Computed values

Q: What does DFT-r2SCAN give for Ag₂Pd₂Zn in I4/mmm?
A: The single-crystal elastic constant C11 is 189 GPa, the single-crystal elastic constant C12 is 91.4 GPa, the single-crystal elastic constant C13 is 122 GPa, the single-crystal elastic constant C33 is 156 GPa, the single-crystal elastic constant C44 is 67.8 GPa and the single-crystal elastic constant C66 is 48.1 GPa.

Task: estimate the DFT-r2SCAN result for As₃PS₂Y₆ in C2/m.
Answer: single-crystal elastic constant C11 197 GPa, single-crystal elastic constant C12 31.3 GPa, single-crystal elastic constant C13 34.0 GPa, single-crystal elastic constant C22 165 GPa, single-crystal elastic constant C23 68.9 GPa and single-crystal elastic constant C33 159 GPa

Task: estimate the DFT-r2SCAN result for ErAu4 in I4/m.
Answer: single-crystal elastic constant C16 -6.2 GPa

Task: estimate the DFT-r2SCAN result for Bi₂Ge₂Sc₅ in Cmce.
Answer: single-crystal elastic constant C11 149 GPa, single-crystal elastic constant C12 42.7 GPa, single-crystal elastic constant C13 41.9 GPa, single-crystal elastic constant C22 144 GPa, single-crystal elastic constant C23 26.9 GPa and single-crystal elastic constant C33 139 GPa

Q: What does r2SCAN+rVV10 give for Pt₂S₆Ti in C2/m?
A: The single-crystal elastic constant C11 is 37.2 GPa, the single-crystal elastic constant C12 is 14.8 GPa, the single-crystal elastic constant C13 is 18.0 GPa, the single-crystal elastic constant C22 is 168 GPa, the single-crystal elastic constant C23 is 35.0 GPa and the single-crystal elastic constant C33 is 115 GPa.

Q: What does r2SCAN+rVV10 give for Mg4ZnSe5 in R3m?
A: The single-crystal elastic constant C11 is 84.3 GPa, the single-crystal elastic constant C12 is 40.2 GPa, the single-crystal elastic constant C13 is 35.1 GPa, the single-crystal elastic constant C33 is 92.1 GPa, the single-crystal elastic constant C44 is 15.5 GPa and the single-crystal elastic constant C14 is -7.6 GPa.

Task: estimate the DFT-r2SCAN result for FeB4 in P63/mmc.
Answer: single-crystal elastic constant C11 485 GPa, single-crystal elastic constant C12 115 GPa, single-crystal elastic constant C13 112 GPa, single-crystal elastic constant C33 601 GPa and single-crystal elastic constant C44 222 GPa

Q: What does DFT-r2SCAN give for AlF₆Rh in R-3?
A: The single-crystal elastic constant C15 is -17.4 GPa.

Q: What does DFT-r2SCAN give for BiC₂Nb₄S in P-6m2?
A: The single-crystal elastic constant C11 is 258 GPa, the single-crystal elastic constant C12 is 123 GPa, the single-crystal elastic constant C13 is 115 GPa, the single-crystal elastic constant C33 is 263 GPa and the single-crystal elastic constant C44 is 58.0 GPa.

Task: estimate the r2SCAN+rVV10 result for VC₁₀N₂H₈F₃ in I222.
Answer: single-crystal elastic constant C11 81.5 GPa, single-crystal elastic constant C12 11.7 GPa, single-crystal elastic constant C13 5.5 GPa, single-crystal elastic constant C22 43.2 GPa, single-crystal elastic constant C23 9.7 GPa and single-crystal elastic constant C33 259 GPa

Q: What does DFT-r2SCAN give for Cu2NiSiS4 in Fmm2?
A: The single-crystal elastic constant C44 is 38.4 GPa, the single-crystal elastic constant C55 is 56.2 GPa and the single-crystal elastic constant C66 is 20.5 GPa.

Task: estimate the DFT-r2SCAN result for Cu₄Ga₄Ti₃ in Immm.
Answer: single-crystal elastic constant C11 197 GPa, single-crystal elastic constant C12 79.3 GPa, single-crystal elastic constant C13 84.1 GPa, single-crystal elastic constant C22 259 GPa, single-crystal elastic constant C23 89.9 GPa and single-crystal elastic constant C33 250 GPa

Q: What does DFT-r2SCAN give for ordered Mg₀.₅Zn₀.₅ in Cmcm?
A: The single-crystal elastic constant C11 is 76.1 GPa, the single-crystal elastic constant C12 is 30.9 GPa, the single-crystal elastic constant C13 is 33.7 GPa, the single-crystal elastic constant C22 is 133 GPa, the single-crystal elastic constant C23 is 31.6 GPa and the single-crystal elastic constant C33 is 132 GPa.

Task: estimate the DFT-r2SCAN result for Gd₄O₁₂Zr₃ in P-1.
Answer: single-crystal elastic constant C44 82.4 GPa, single-crystal elastic constant C55 80.8 GPa, single-crystal elastic constant C66 93.5 GPa, single-crystal elastic constant C14 -6.8 GPa, single-crystal elastic constant C15 0.5 GPa and single-crystal elastic constant C16 1.7 GPa

Q: What does r2SCAN+rVV10 give for C₈H₁₃N₂O₅P in Pc?
A: The single-crystal elastic constant C44 is 10.5 GPa, the single-crystal elastic constant C55 is 2.7 GPa, the single-crystal elastic constant C66 is 11.5 GPa, the single-crystal elastic constant C15 is -1.0 GPa, the single-crystal elastic constant C25 is -1.9 GPa and the single-crystal elastic constant C35 is 0.8 GPa.

Task: estimate the DFT-r2SCAN result for Nb3As in P42/n.
Answer: single-crystal elastic constant C16 -3.2 GPa

Q: What does DFT-r2SCAN give for CsAcF4 in P4/mmm?
A: The single-crystal elastic constant C11 is 102 GPa, the single-crystal elastic constant C12 is 31.0 GPa, the single-crystal elastic constant C13 is 29.1 GPa, the single-crystal elastic constant C33 is 79.0 GPa, the single-crystal elastic constant C44 is 18.5 GPa and the single-crystal elastic constant C66 is 20.0 GPa.

Task: estimate the DFT-r2SCAN result for W2NiP3 in C2/m.
Answer: single-crystal elastic constant C44 111 GPa, single-crystal elastic constant C55 106 GPa, single-crystal elastic constant C66 157 GPa, single-crystal elastic constant C15 39.9 GPa, single-crystal elastic constant C25 0.1 GPa and single-crystal elastic constant C35 -26.9 GPa

Q: What does r2SCAN+U give for CrO₃W in P2₁/c?
A: The single-crystal elastic constant C44 is 81.3 GPa, the single-crystal elastic constant C55 is 52.6 GPa, the single-crystal elastic constant C66 is 99.5 GPa, the single-crystal elastic constant C15 is 41.3 GPa, the single-crystal elastic constant C25 is -5.7 GPa and the single-crystal elastic constant C35 is -22.6 GPa.

Task: estimate the DFT-r2SCAN result for Fe₃HfZr₂ in P4/mmm.
Answer: single-crystal elastic constant C11 268 GPa, single-crystal elastic constant C12 73.0 GPa, single-crystal elastic constant C13 62.9 GPa, single-crystal elastic constant C33 270 GPa, single-crystal elastic constant C44 46.0 GPa and single-crystal elastic constant C66 54.1 GPa

Q: What does DFT-r2SCAN give for Rh₂SrYZn in Imm2?
A: The single-crystal elastic constant C11 is 138 GPa, the single-crystal elastic constant C12 is 91.5 GPa, the single-crystal elastic constant C13 is 62.5 GPa, the single-crystal elastic constant C22 is 145 GPa, the single-crystal elastic constant C23 is 44.7 GPa and the single-crystal elastic constant C33 is 121 GPa.

Q: What does r2SCAN+U give for Mn₃O₂₄P₆Sn in P1?
A: The single-crystal elastic constant C44 is 67.5 GPa, the single-crystal elastic constant C55 is 68.5 GPa, the single-crystal elastic constant C66 is 56.0 GPa, the single-crystal elastic constant C14 is 6.6 GPa, the single-crystal elastic constant C15 is -0.6 GPa and the single-crystal elastic constant C16 is 2.4 GPa.

Q: What does DFT-r2SCAN give for Cd₂K₂O₆Te in C2/m?
A: The single-crystal elastic constant C46 is 2.0 GPa.

Q: What does DFT-r2SCAN give for AgGa₂Mg₆ in C2/m?
A: The single-crystal elastic constant C46 is -10.9 GPa.

Task: estimate the DFT-r2SCAN result for AuGa₃Hf₂ in Cm.
Answer: single-crystal elastic constant C46 -3.8 GPa

Task: estimate the DFT-r2SCAN result for Mg₃O₁₁Ta₆ in P-3m1.
Answer: single-crystal elastic constant C11 363 GPa, single-crystal elastic constant C12 137 GPa, single-crystal elastic constant C13 122 GPa, single-crystal elastic constant C33 351 GPa, single-crystal elastic constant C44 83.9 GPa and single-crystal elastic constant C14 5.7 GPa

Task: estimate the r2SCAN+rVV10 result for AlTe₃Y in Ama2 (remark: elastically unstable).
Answer: single-crystal elastic constant C11 63.1 GPa, single-crystal elastic constant C12 9.7 GPa, single-crystal elastic constant C13 13.8 GPa, single-crystal elastic constant C22 20.1 GPa, single-crystal elastic constant C23 4.5 GPa and single-crystal elastic constant C33 53.7 GPa

Task: estimate the r2SCAN+U result for NiO₁₀P₂Ti₂ in P2₁/c.
Answer: single-crystal elastic constant C44 76.5 GPa, single-crystal elastic constant C55 52.1 GPa, single-crystal elastic constant C66 64.9 GPa, single-crystal elastic constant C15 9.0 GPa, single-crystal elastic constant C25 0.5 GPa and single-crystal elastic constant C35 3.3 GPa

Q: What does DFT-r2SCAN give for EuC₂ (europium dicarbide) in C2/c?
A: The single-crystal elastic constant C44 is 58.5 GPa, the single-crystal elastic constant C55 is 31.3 GPa, the single-crystal elastic constant C66 is 39.4 GPa, the single-crystal elastic constant C15 is -12.4 GPa, the single-crystal elastic constant C25 is 21.3 GPa and the single-crystal elastic constant C35 is 7.6 GPa.

Q: What does DFT-r2SCAN give for K6Ti2O7 in P21/c?
A: The single-crystal elastic constant C11 is 65.4 GPa, the single-crystal elastic constant C12 is 26.2 GPa, the single-crystal elastic constant C13 is 24.8 GPa, the single-crystal elastic constant C22 is 66.6 GPa, the single-crystal elastic constant C23 is 26.7 GPa and the single-crystal elastic constant C33 is 50.2 GPa.

Task: estimate the DFT-r2SCAN result for AgBa₂Rh in P2₁/m.
Answer: single-crystal elastic constant C44 11.8 GPa, single-crystal elastic constant C55 12.2 GPa, single-crystal elastic constant C66 14.5 GPa, single-crystal elastic constant C15 -4.1 GPa, single-crystal elastic constant C25 1.0 GPa and single-crystal elastic constant C35 -2.2 GPa

Task: estimate the r2SCAN+rVV10 result for ordered HfSe₁.₅S₀.₅ in Pmn2₁.
Answer: single-crystal elastic constant C11 129 GPa, single-crystal elastic constant C12 26.1 GPa, single-crystal elastic constant C13 8.4 GPa, single-crystal elastic constant C22 129 GPa, single-crystal elastic constant C23 8.5 GPa and single-crystal elastic constant C33 34.4 GPa